Calculated properties

Formula  Symmetry  Case  Method  Remark  Result
interstitial oxygen near the interface of an Al$_2$O$_3$ layer on As-terminated In$_{0.5}$Ga$_{0.5}$As(001)  -  8.6 Å into the In0.5Ga0.5As from interface 1, the upper As-terminated (001) face of In0.5Ga0.5As against Al2O3, bonded to 1 As + 1 Ga at charge 0, bonded to 2 Ga + 2 In at charge -2  HSE06  one site in one model; its depth differs with its charge  M$_{tot}$ (spin) for charge state -2 0.00 μB; d(O–Ga), shortest bond of the O atom, q = -2 1.944 Å; IAO charge of the O atom, charge state -2 -0.83 e
amorphous In-Ga-Zn oxide (In:Ga:Zn = 2:1:3)  -  O atom (bonded to 1 In, 1 Ga and 1 Zn at 1.92 to 2.13 Å), defect-free, quenched sample 5  LAK on r2SCAN geometries  such values missed their lab check; a learned potential made the glass  ¹⁷O quadrupole coupling C_Q (eQV_zz/h) 4.08 MHz
a-Ta$_2$O$_5$ with 4.7 OH/nm²  -  reaction O-H* + O-AlEt2* → (O)2AlEt* + C2H6 (later ligand exchange; following O-H* + AlEt3 → O-AlEt2* + C2H6; the grafted Al is bonded to one O and one OH of the surface), lateral cell area of 1.27 nm²  transition-state theory on ωB97M-V//r2SCAN+rVV10  r2SCAN+rVV10 missed its lab check on barriers; one patch of a glass that a learned potential made  log10 of the rate coefficient for crossing the barrier, in s⁻¹, at 100 °C -1.9; log10 of the rate coefficient for crossing the barrier, in s⁻¹, at 200 °C 1.2; log10 of the rate coefficient for crossing the barrier, in s⁻¹, at 300 °C 3.2; log10 of the rate coefficient for crossing the barrier, in s⁻¹, at 400 °C 4.6
VSi$_2$  P6$_2$22, hexagonal  C40, tension ∥ [2$\bar{1}$$\bar{1}$0], all other σ$_{ij}$ = 0  r2SCAN  run without spin, though a magnetic state lies lower at the highest stress  true stress at 15% elongation 30.4 GPa; true stress at 17.5% elongation 31.2 GPa; true stress at 20% elongation 31.1 GPa; true stress at 22.5% elongation 30.4 GPa
clean Cu(111)  -  B atom (in BH2; bonded to 2 H, and to 3 Cu of the surface) of the adsorbed product of the step BH3 → BH2* + H*, surface concentration Γ = 1.14 nm⁻²  PBEsol ΔSCF on r2SCAN+rVV10 geometries  not checked against measurements; the product may have lower forms  XPS chemical shift of B 1s vs. B bonded to 3 H in BH$_3$(g) (adsorbate-free surface work function added) -4.96 eV
α-cristobalite SiO$_2$(101) slab with a surface F density of 4.9 atoms/nm²  -  C atom (in C2H6N; bonded to 3 H and N; one of 2 alike) of reacted ZrCp(NMe2)3 (split into C9H17FN2Zr (with F from the slab, with no bond to the surface) and C2H6N (on Si)), surface concentration Γ = 0.61 nm⁻²  HSE06 ΔSCF on r2SCAN+rVV10 geometries  its lab check passed, but had no case like this; other products may be lower  C 1s core-level binding energy (CLBE, from the surface's pre-adsorption vacuum level, aligned to one measured peak) 291.26 eV
clean Mo(110)  -  band of the rock of CH3 bonded to C (mixed with the wag of CH2 bonded to C and three Mo; C-C stretch of CH3 bonded to C; the higher in wavenumber of 2 such; one mode per cell) at the reacting site before the step Et* → CH2=CH2* + H* (earlier: Et is adsorbed alone), A$_{cell}$ = 1.1 nm²  rev-vdW-DF2  such values missed their lab check in r2SCAN+rVV10  vibrational frequency in the harmonic approximation 1018 cm⁻¹
wurtzite-phase ZnO (10$\bar{1}$0) surface without adsorbates  -  etch step (*Cl)2(*O)2(*OH)Zn → the surface without it + ZnCl2(g) (ZnCl2 leaving; once the site has reacted with 2 HCl), 1.34 nm² slab model  r2SCAN+rVV10  the saddle covers only part of the step; the saddle may be that of another motion; so low a frequency is only rough  lower limit of the transition-state imaginary vibrational frequency 29 cm⁻¹
θ-Al$_2$O$_3$  C2/m, monoclinic  vacancy–gallium complex (V$_{O}$–Ga$_{Al}$), charge -1, spin 1/2, on the Al site with 4 O at a mean 1.77 Å and the O site with 3 Al at a mean 1.79 Å, about C1 symmetry, nucleus: O with 4 Al at 1.79 to 2.03 Å, 2.03 Å from the atom with the most spin  HSE06  -  ¹⁷O Fermi contact term -63.7 MHz; ¹⁷O anisotropic HFCC A$_{aniso}$ (A∥ = A$_{iso}$ + 2A_aniso) -5.55 MHz; ¹⁷O quadrupole coupling constant -1.29 MHz; electric field gradient asymmetry parameter 0.31; Voronoi spin population of the atom 0.052 electrons; s-orbital spin population in the atom's PAW sphere 0.007 electrons
C on S's site beside C on S's site in the same plane in free-standing monolayer 2H-WS$_2$  -  -  r2SCAN+rVV10+SOC  such values missed their lab check  acceptor level (0/-1) above E$_v$ 0.91 eV; acceptor level (0/-1) below E$_c$ 0.80 eV; (0/-1) transition level referenced to vacuum -4.81 eV; double acceptor level (-1/-2) above E$_v$ 2.11 eV; double acceptor level (-1/-2) below E$_c$ -0.40 eV; (-1/-2) transition level referenced to vacuum -3.61 eV
amorphous multicomponent oxide with In, Ga and Zn cations in a mole ratio of 10:1:1  -  O atom (neighbours In at 2.05 Å (which has 5 O), In at 2.07 Å (6 O), In at 2.12 Å (5 O)), defect-free quenched configuration #5  HSE06 ΔSCF on r2SCAN geometries  not checked against measurements; a learned potential made the glass  O 1s binding energy relative to the average for oxygen in the defect-free film 0.18 eV
AlN  -  iridium substituting for aluminum, charge state +1, total spin 1/2, approximate point group C1  HSE06  -  total aluminum spin population 0.07 electrons; total iridium spin population 0.57 electrons; total nitrogen spin population 0.36 electrons
transition state in the aqueous cleavage of the Si-Si bond of SiH(SiH3)2-SiH3 (a cluster model of silicon) by water  -  1 further explicit water, in pure water, direct path with no adduct; at this point: Si-O forms, Si-Si breaks and H transfer  ωB97M-V/SMD//B3LYP-D4  a structure keeps a stray imaginary mode  Si-Si WBO (bond to leaving group) 0.27; IAO charge on the central Si atom 0.52 e; leaving-silicon IAO charge -0.18 e; Si-O Wiberg bond order (forming bond) 0.54
Si  -  sulfur–platinum complex (S$_{Si}$–Pt$_{Si}$), charge +1, spin 1/2, about C1 symmetry, nucleus: S with 3 Si at 2.33 Å and 1 Pt at 2.45 Å, part of the defect, 2.45 Å from the atom with the most spin  HSE06  rough, as it's sensitive to the k-mesh; the isotropic part lacks core polarization  sulfur-33 hyperfine interaction principal value closest to zero -3.44 MHz; intermediate-magnitude principal value of the ³³S hyperfine tensor -4.45 MHz; ³³S principal hyperfine coupling constant of largest magnitude -6.14 MHz
bare Ru(0001)  -  reaction AlHMe2 → AlMe2* + H* (dissociative adsorption), 1.01 nm² cell  r2SCAN+rVV10  not checked against measurements  best-site reaction energy, separated reactants to product (best of the sites found) -3.22 eV
thermal ALD of CuAl2 on Al/Cu-terminated θ-CuAl2(101) from Cu(hfac)2, then Al(N(CH3)2)3, then H2  -  doses: 10 Pa for 2 s then 100 Pa for 10 s then 100 Pa for 10 s, with 5 s purges, hfac: hexafluoroacetylacetonate  a mean-field microkinetic model on optB88-vdW//rev-vdW-DF2 (worse than guessing on published processes)  this model missed its lab check; the precursor already loosens a ligand as it lands; the model has no sink for the precursor's carbon, so any that stays limits growth; saturation is unsure, as dense layers rebuild the surface; no growth of CuAl2, with solid AlF3 favoured; that may be false, as this functional puts deposition too far uphill  net GPC (Al, 100 °C) 0.00 atoms/nm²; net GPC (Cu, 100 °C) 0.00 atoms/nm²
bixbyite In$_2$O$_3$  -  rhenium substituting for indium, indium site having 6 oxygen neighbours, mean distance 2.19 Å, excess of spin-up over spin-down worth 0 μB at charge +4 and 1 μB at charge +3  r2SCAN  such values missed their lab check  spectral width of the emission at T = 0 K (e⁻ capture, initial q = +4) 0.44 eV
bare hexagonal La2O3(0001)  -  ordered monolayer of the phosphonic acid C6H7O3P (R-PO(OH)2 → RPO3H* + H*, R = phenyl, H* on a surface anion)  optB88-vdW on rev-vdW-DF2 geometries  this kind of calculation missed its lab check; at one density or more, protons moved, so the layer isn't quite the equation's product; at one density or more, includes a rearrangement of the surface  grafting density giving the lowest per-molecule energy (of 2.99, 3.74 and 4.99) 2.99 molecules/nm²
bare Al(111)  -  surface Al atom (bonded to 6 Al, and to Cl of the adsorbate; 0.4 Å above the adsorbate-free surface's top heavy atom; one of 2 alike) beside reacted Cl2 (split into 2 × Cl (on Al)), coverage 0.91 per nm²  r2SCAN on r2SCAN+rVV10 geometries  other products may be lower  Al Bader charge (ground state) 0.85 e; Bader charge on core-ionised Al, counting the hole's positive charge -0.36 e
isolated slab with 3 metal-atom layers built from bulk P21/c HfO$_2$ in the ($\bar{1}$11) orientation  -  H$_2$O coverage of 4 per 44 Å² on each side  one-shot HSE06 on r2SCAN+rVV10 orbitals and geometries  not checked against measurements; some molecules are loosely bound and turn easily; sensitive to the arrangement of H; the k-mesh can miss a band edge  ionization energy averaged over both surfaces 6.30 eV; χ (mean of both faces) 0.62 eV
amorphous In-Ga-Zn oxide (In:Ga:Zn = 5:1:6)  -  O atom (of a hydroxyl; neighbours Zn at 1.99 Å (which has 4 O), Zn at 1.99 Å (4 O), In at 2.49 Å (4 O); H at 0.971 Å; 0.97 Å from the defect) at interstitial H (charge -1; as a hydroxyl; nearest metals Zn at 2.4 Å, Zn at 2.4 Å, In at 2.6 Å, In at 2.7 Å and Ga at 3.1 Å)  HSE06 on r2SCAN geometries  such values missed their lab check; a learned potential made the glass; it may ionize in a larger cell; metals trap two of the electrons, and in HSE06 such forms are almost never as stable as charge +1  ¹⁷O quadrupole coupling C_Q (eQV_zz/h) -6.35 MHz; quadrupolar asymmetry parameter η$_Q$ 0.47
amorphous InZnO_x (In/Zn = 1/2)  -  O atom (bonded to 4 In; 3.67 Å from the defect) at interstitial H (charge -1; as H on metal; nearest metals Zn at 1.8 Å, In at 2.0 Å, In at 2.1 Å, Zn at 2.9 Å and Zn at 2.9 Å)  LAK on r2SCAN geometries  such values missed their lab check; a learned potential made the glass; usually not the lowest form at this charge; includes a lasting rearrangement of the glass; the sign means little, as η is near 1  ¹⁷O quadrupole coupling C_Q (eQV_zz/h) 1.09 MHz
β-Si3N4(0001) with 6.0 F and 6.0 NH per nm²  -  one impact of a neutral 25 eV Ar atom, incident along the normal, aimed at a point 0.1 Å from the highest Si atom, on a line that passes 0.93 Å from F 1.1 Å above the top and 0.10 Å from Si 0.1 Å below the top, slab at 0 K, at the moment of the greatest force on the projectile  RPBE on r2SCAN geometries  not checked against measurements; one trajectory, not a mean  PE vs. resting slab + distant projectile 7.22 eV
zircon-type ZrSiO$_4$  -  silicon vacancy, total spin moment of 0 μB in the -2 charge state and 1 μB in the -3 charge state, with a metastable structure in the -2 charge state  r2SCAN  one charge is never the lowest (negative U); a lower electronic state was found; the carrier changes its orbital on the way; one vibration describes it poorly; from an extrapolated curve; such barriers missed their lab check, and real ones can be far lower  classical electron capture barrier at charge -2 from the configuration coordinate diagram 0.03 eV
the gas-phase protolysis GeH4 + (CH3)3CNH2 → GeH3NHC(CH3)3 + H2  -  -  CCSD(T)//ωB97X-D3(BJ)  the same calculation in ωB97M-V missed its lab check on activation energies; its basis overbinds saddles with such heavy atoms, so the barrier is probably too low  ΔH‡ (298 K, singlet path, vs. separated reactants) 197.8 kJ/mol
aqueous cleavage of the Ge-O bond of Ge(GeH3)3-OH (a cluster model of germanium) by F⁻  -  plus 3 explicit H2O, etchant conc. 1 M, proceeding associatively  ωB97M-V/C-PCM//B3LYP-D4  this method missed its lab check; in ωB97M-V/SMD it lies below a neighboring minimum, so is no barrier from that side  Gibbs energy of the Ge–O cleavage/H-transfer transition state TS2 at 25 °C relative to the reactants at infinite separation 68.2 kJ/mol
amorphous SiO$_2$ with a monoclinic HfO$_2$(001) overlayer  -  O atom (bonded to 2 Si at 1.58 to 1.70 Å with an angle of 133°; 3.1 Å from the defect's centre; 2.8 Å into the amorphous SiO2 from the interface) at an O vacancy with added 2 F (charge -2; 0.2 Å into the amorphous SiO2 from the interface) in a stack  HSE06 ΔSCF  atoms' shifts narrowly missed their lab check; one small model of the interface; atoms move off their sites; includes this model's interface dipole  O 1s core-level shift (CLS) referenced to the mean binding energy within the m-HfO$_2$ in the absence of the defect -0.73 eV
Al(N(CH$_3$)$_2$)(C$_2$H$_5$)$_2$ adsorbate on the Al-terminated ZrAl$_3$(110) surface (D0₂₃ structure)  -  -  optB88-vdW//rev-vdW-DF2  the same calculation in rev-vdW-DF2 missed its lab check; some starts fell apart, so it may be short-lived  binding energy to the surface (negative if bound) -2.13 eV; E$_f$ (vs. Al(s), CH$_4$(g), NH$_3$(g), H$_2$(g)) 2.09 eV
Si2N2O  Cmc21  C on N's site, net spin 0 μB at charge +1 and 1 μB at charge 0  r2SCAN  a lower electronic state was found; one charge would lose its carrier to a band; such values missed their lab check  structural relaxation energy of the q = +1 state from the atomic positions of the q = 0 state 0.45 eV; Huang–Rhys factor S for relaxation in charge state +1 from the geometry of charge state 0 7.0; effective phonon energy at charge +1, +1/0 configuration coordinate 40 meV; structural relaxation energy of the q = 0 state from the atomic positions of the q = +1 state 0.56 eV; Huang–Rhys factor S for relaxation in charge state 0 from the geometry of charge state +1 8.7; effective phonon energy at charge 0, +1/0 configuration coordinate 47 meV
WSi$_2$  I4/mmm, tetragonal  phosphorus hopping between interstitial positions, migration through the Si site with P kicking out its occupant, in the [001] direction of maximum diffusivity, 1 bar P2 atmosphere, extrapolated from infinite dilution without compound formation  r2SCAN + harmonic transition-state theory  not checked against measurements; reaching this path from the most stable site may cost more  log10 permeability in atoms/(m·s) at 100 °C -75.0; log10 permeability in atoms/(m·s) at 400 °C -33.4; log10 permeability in atoms/(m·s) at 800 °C -14.1
rutile SnO2  P42/mnm  P on O's site, charge +3, P relaxed off the site, like an interstitial beside a vacancy, no free-carrier scattering, 1e20 defects/cm³, 300 K, relaxation-time approximation  HSE06 (partly with r2SCAN force constants) + T-matrix and Boltzmann transport  the same calculation in r2SCAN missed its lab check on dopants that give free carriers; the defect's scattering is probably a little low  phonon frequency at 50% thermal conductivity accumulation 2.4 THz; phonon MFP Λ at κ$_{cum}$/κ$_L$ = 50% 30 nm
cleavage of the Zr–O bond by H$_2$O$_2$ (O–O bond retained) in water for the Zr(OH)F$_2$-OZr(OH)$_3$ cluster model of ZrO$_2$  -  explicit solvation by 3 further H2O, 1 mol dm⁻³ etchant, mechanism in which the metal first coordinates the new ligand  ωB97M-V/C-PCM//B3LYP-D4  this method missed its lab check; includes the metal's uptake of water; the metal may hold too few waters; forms with a further bridge, which can be much lower, were left out  ΔG(separated reactants → reactant complex) at 25 °C -120.6 kJ/mol; G(TS1) − G(separated reactants) for Zr–O formation at 25 °C -107.3 kJ/mol; Gibbs free energy of the first intermediate (bond intact, new non-water ligand on the metal) relative to the separated reactants at 25 °C -140.5 kJ/mol; relative free energy of the bond-intact second intermediate bearing a new non-aqua ligand on the metal (25 °C, sum of isolated reactants set to zero) -167.4 kJ/mol; Gibbs free energy change at 25 °C from the separated reactants to the third transition state (2 H transfers) -88.8 kJ/mol; ΔG of INT3 vs. separated reactants (bond intact, new ligand other than H2O on the metal, 25 °C) -173.0 kJ/mol